First-principles data

Au2Ag7InSn2 (Amm2) | PET-MAD-S 1.6 (machine-learned potential) | bulk modulus K: 77 GPa